Calculations on a parallel bilayer of CdI2-type ZnBr2 on ZrS2 sliding from AbC AbC to AbC BcA stacking (sites lettered from the bottom, anions in capitals, strained to a common lattice) with LDA (remark: not checked against measurements) yield a peak sliding shear stress from the AbC AbC stacking configuration of 349 MPa. Calculations on a bilayer of H-MoSeTe (Te-Mo-Se from the bottom) on H-MoSeTe (Se-Mo-Te from the bottom) sliding from AbA BaB to AbA CbC stacking (sites lettered from the bottom, anions in capitals) with r2SCAN+rVV10 (remark: not checked against measurements) yield a peak interlayer shear stress on sliding from AbA BaB stacking of 724 MPa. Calculations on a HfS2 bilayer with antiparallel layers shifting laterally from AbC AcB to AbC BaC stacking order (at +4% biaxial strain, sites lettered from the bottom, anions in capitals) with rev-vdW-DF2 (remark: not checked against measurements) yield a maximum shear stress along the interlayer sliding path of 245 MPa. With optB86b-vdW, we obtain for a SnS2 bilayer with antiparallel layers shifting laterally from AbC AcB to AbC BaC stacking order (under a vertical pressure of 1 GPa, sites lettered from the bottom, anions in capitals) (remark: not checked against measurements) a maximum shear stress along the interlayer sliding path of 591 MPa. Calculations on a bilayer of BiTeI (Te-Bi-I from the bottom) sliding from AbC AbC to AbC BcA stacking (sites lettered from the bottom, anions in capitals) with LDA (remark: not checked against measurements) yield a peak sliding shear stress from the AbC AbC stacking configuration of 417 MPa.